Computed values

r²SCAN+rVV10 predicts that Ca$_{6}$Te$_{8}$Y (Fm-3m) has a minimum Y–Te interatomic distance of 3.10 angstrom and a minimum Ca–Te interatomic distance of 3.15 angstrom.
r²SCAN+U predicts that CuF$_{12}$K$_{4}$Ni$_{3}$ (I4/mmm) has a minimum Cu–F interatomic distance of 1.96 angstrom, a minimum Ni–F interatomic distance of 1.96 angstrom and a minimum K–F interatomic distance of 2.81 angstrom.
r²SCAN+U gives Ba10CuRu4O20 (I4/m) a minimum Ru–O interatomic distance of 1.90 angstrom, a minimum Cu–O interatomic distance of 1.99 angstrom and a minimum Ba–O interatomic distance of 2.68 angstrom.
r2SCAN meta-GGA gives F$_{6}$Fr$_{2}$KPd (I4/mmm) a minimum Pd–F interatomic distance of 1.97 angstrom, a minimum K–F interatomic distance of 2.56 angstrom and a minimum Fr–F interatomic distance of 3.22 angstrom.
r2SCAN meta-GGA gives C$_{4}$LaN$_{8}$RbSi (I-4) a minimum C–N interatomic distance of 1.18 angstrom, a minimum Si–N interatomic distance of 1.71 angstrom, a minimum La–N interatomic distance of 2.54 angstrom and a minimum Rb–N interatomic distance of 3.38 angstrom.
r2SCAN meta-GGA predicts that Al$_{16}$Ce$_{2}$Pt$_{9}$ (Immm) has a minimum Pt–Al interatomic distance of 2.49 angstrom and a minimum Ce–Pt interatomic distance of 3.28 angstrom.
r²SCAN+rVV10 predicts that BiK$_{2}$Tl (Pbcm) has a minimum Tl–Bi interatomic distance of 3.14 angstrom and a minimum K–Bi interatomic distance of 3.55 angstrom.
r2SCAN meta-GGA gives CuLaMnSe$_{3}$ (P2$_{1}$/m) a minimum Cu–Se interatomic distance of 2.46 angstrom, a minimum Mn–Se interatomic distance of 2.65 angstrom and a minimum La–Se interatomic distance of 3.01 angstrom.
r2SCAN meta-GGA predicts that Ag$_{2}$Y$_{3}$Zn (P4/mmm) has a minimum Y–Zn interatomic distance of 3.09 angstrom and a minimum Y–Ag interatomic distance of 3.13 angstrom.
r2SCAN meta-GGA predicts that Au$_{3}$Pd$_{4}$Pt (I4/mmm) has a minimum Pd–Au interatomic distance of 2.79 angstrom, a minimum Pd–Pt interatomic distance of 2.79 angstrom and a first-neighbor distance r(Au–Au) of 2.83 angstrom.
r2SCAN meta-GGA predicts that Cs₂KZnF₆ (No. 225) has a minimum Zn–F interatomic distance of 1.95 angstrom, a minimum K–F interatomic distance of 2.55 angstrom and a minimum Cs–F interatomic distance of 3.20 angstrom.
r²SCAN+rVV10 predicts that BiK$_{3}$Pu$_{3}$S$_{8}$ (R-3m) has a minimum Pu–S interatomic distance of 2.76 angstrom, a minimum Bi–S interatomic distance of 2.81 angstrom and a minimum K–S interatomic distance of 3.18 angstrom.